[a mean-field microkinetic model on optB88-vdW//rev-vdW-DF2 (worse than guessing on published processes)] thermal ALD of TiSi on Si-terminated TiSi(210) (axes b < c < a) from TiCpCl3, then Si2Cl6, then H2, doses: 10 Pa for 2 s then 100 Pa for 10 s then 100 Pa for 10 s, with 5 s purges (remark: this model missed its lab check; the model has no sink for the precursor's carbon, so any that stays limits growth; some by-products' volatility is assumed; no growth of TiSi, with solid C favoured; that may be false, as this functional puts deposition too far uphill): net Si gain per ALD cycle at a substrate temperature of 200 °C = 0.00 atoms/nm², net Ti gain per ALD cycle at a substrate temperature of 200 °C = 0.00 atoms/nm²
[a mean-field microkinetic model on r2SCAN+rVV10//rev-vdW-DF2 (worse than guessing on published processes)] thermal ALD of TaSi2 on Si-terminated TaSi2(10-12) using Ta(CH3)3Cl2 and then SiH2Cl2, doses: 10 Pa for 2 s then 100 Pa for 10 s, with 5 s purges (remark: this model missed its lab check; the model has no sink for the precursor's carbon, so any that stays limits growth; some by-products' volatility is assumed; saturation is unsure, as dense layers rebuild the surface; no growth of TaSi2; that may be false, as this functional puts deposition too far uphill): net Si gain per ALD cycle at a substrate temperature of 400 °C = 0.16 atoms/nm², net Ta gain per ALD cycle at a substrate temperature of 400 °C = 0.082 atoms/nm²
[a mean-field microkinetic model on optB88-vdW//rev-vdW-DF2 (worse than guessing on published processes)] plasma-free ALD of ZrSi2 on the Si-terminated (021) face of ZrSi2 (axes ordered c < a < b) with alternating ZrI4 and SiH2Cl2 pulses, ZrI4 first, doses: 10 Pa for 2 s then 100 Pa for 10 s, with 5 s purges (remark: this model missed its lab check; some by-products' volatility is assumed; no growth of ZrSi2, with solid ZrCl3 favoured; that may be false, as this functional puts deposition too far uphill): net Si gain per ALD cycle at a substrate temperature of 100 °C = 0.00 atoms/nm², net Zr gain per ALD cycle at a substrate temperature of 100 °C = 0.00 atoms/nm², net Si gain per ALD cycle at a substrate temperature of 200 °C = 0.00 atoms/nm², net Zr gain per ALD cycle at a substrate temperature of 200 °C = 0.00 atoms/nm²
[a mean-field microkinetic model on RPBE//rev-vdW-DF2 (worse than guessing on published processes)] Ti(CH3)Cl3/SiH3CH3 thermal ALD process for TiSi2 on Si-terminated C49 TiSi2(021) (a < c < b setting), doses: 10 Pa for 2 s then 100 Pa for 10 s, with 5 s purges (remark: this model missed its lab check; the model has no sink for the precursor's carbon, so any that stays limits growth; saturation is unsure, as dense layers rebuild the surface; no growth of TiSi2, with solid SiC favoured; that may be false, as this functional puts deposition too far uphill; not yet steady): net Si gain per ALD cycle at a substrate temperature of 400 °C = 0.022 atoms/nm², net Ti gain per ALD cycle at a substrate temperature of 400 °C = 0.00 atoms/nm²
[a mean-field microkinetic model on r2SCAN+rVV10//rev-vdW-DF2 (worse than guessing on published processes)] WSi2 grown by thermal ALD on Si-terminated tetragonal WSi2(112) with sequential doses of W((CH3)3CN)2(N(CH3)2)2 and then SiH3CH3, doses: 10 Pa for 2 s then 100 Pa for 10 s, with 5 s purges (remark: this model missed its lab check; growth from the precursor alone may be false; the model has no sink for the precursor's carbon, so any that stays limits growth; saturation is unsure, as dense layers rebuild the surface; no growth of WSi2, with solid Si3N4 favoured; that may be false, as this functional puts deposition too far uphill): net Si gain per ALD cycle at a substrate temperature of 400 °C = 0.00 atoms/nm², net W gain per ALD cycle at a substrate temperature of 400 °C = 0.00 atoms/nm²
[a mean-field microkinetic model on rev-vdW-DF2 (worse than guessing on published processes)] thermal ALD of Ti5Si3 on Si/Ti-terminated Ti5Si3(0001) from TiCpCl3, then SiH4, doses: 10 Pa for 2 s then 100 Pa for 10 s, with 5 s purges (remark: this model missed its lab check; the model has no sink for the precursor's carbon, so any that stays limits growth; no growth of Ti5Si3; that may be false, as this functional puts deposition too far uphill; not yet steady): net Si gain per ALD cycle at a substrate temperature of 200 °C = 0.040 atoms/nm², net Ti gain per ALD cycle at a substrate temperature of 200 °C = 0.019 atoms/nm²